Simulation summary

Bi2 Se1 Te2, 2D slab, +1% uniaxial strain in its plane, at right angles to a shortest lattice vector by DFT (PBEsol) (remark: doubtful) => electron affinity 5.05 eV